{"formula": "tetragonal Al2CuPt3(110) slab", "sg": "P4/mmm, tetragonal", "case": "8.0 Å thin film", "xc": "hybrid DFT (HSE06)", "work function [eV]": 4.95}
{"formula": "Ca2Zn3In", "sg": "Cm", "case": "(010) surface, 4.5 Å film", "xc": "DFT-PBEsol", "work function [eV]": 3.37}
{"formula": "tetragonal CoRh(110) slab", "sg": "I41/amd, tetragonal", "case": "10.2 Å thin film", "xc": "DFT (r2SCAN)", "remark": "doubtful", "work function [eV]": 4.55}
{"formula": "Ta5Rh4Pd", "sg": "P4/mmm", "case": "(101) surface, 8.4 Å film", "xc": "hybrid DFT (HSE06)", "work function [eV]": 4.02}